DFT results

Within PBEsol, tetragonal indium monoantimonide (P4/nmm) is found to have an electronic density of states near the Fermi level (within about 0.4 eV) of 0.353 states/eV per atom.

Within PET-MAD-S 1.6 (machine-learned potential), orthorhombic CsRbCu2SSe (Amm2) (1/1 superlattice) is found to have an arithmetic mean of the Voigt and Reuss shear moduli of 7.68 GPa, a Hill Young's modulus E_H of 19.96 GPa, a highest zone-center phonon frequency of the computed cell of 404.0 1/cm, a Voigt-Reuss-Hill Poisson ratio ν_VRH of 0.300, a polycrystalline P-wave velocity of 2.676 km/s and a transverse elastic wave velocity in the polycrystal of 1.431 km/s.

V2Cu2AlIn (P4mm) (1 + 1 superlattice) was studied in PBEsol, where its V/N equals 14.1 Å³ per atom.

orthorhombic CoCuPtAl2 intermetallic (Pmm2) (1/1 superlattice) was studied in PET-OMat-S (machine-learned potential), where its B_0 equals 148 GPa.

Within PBEsol, tetragonal Pt4CuAuIn2 intermetallic (P4/nmm) (2/2 superlattice) is found to have a ΔE_f of -0.34 eV atom⁻¹.

monoclinic HfZrInN (hafnium zirconium indium nitride) (P2/c) (2/2 superlattice) was studied in r²SCAN, where its calculated band gap E_g equals 0.00 eV.

tetragonal Sr4RhAu intermetallic (P4/mmm) (1/1 superlattice) was studied in MS-B86bl (remark: doubtful: it includes the strain energy of another functional's geometry), where its ΔE_f equals -0.27 eV atom⁻¹.

Hf2Fe3As2 (R3m) was studied in r²SCAN, where its ΔE_f equals -0.28 eV atom⁻¹.

Experimentally, Cr2As (Cu2Sb type, P4/nmm) has an ordered moment of 1.34 μB (for Cr, site M(II)). cubic Cr2As (chromium arsenide) (Fm-3m) was studied in r²SCAN (remark: not the ground state), where its electronic density of states near the Fermi level (within about 0.4 eV) equals 0.748 states/eV per atom, its electron spin polarization in an energy window around E_F equals -14.74 % and its highest spin moment of any atom equals 3.305 Bohr magnetons.

Within r²SCAN, triclinic Zn2Sn2Ge2P2BiAs (P1) (2/2 superlattice) is found to have a ΔE_f of 0.03 eV atom⁻¹.

Within PBEsol, monoclinic In4HgSeTeS (Pm) (2/2 superlattice) is found to have a ΔE_f of -0.29 eV atom⁻¹.

orthorhombic Ti4Cu3Ni3 intermetallic (Cmmm) (1/1 superlattice) was studied in EAM (force field) (remark: doubtful: it relaxed to a cell whose proportions differ from the given one's by over 8%), where its V/N equals 13.9 Å³ per atom.